Simulation summary

Within r2SCAN+U, MnRhVO6 (P-31c) is found to have an energy of formation of -1.74 eV/atom.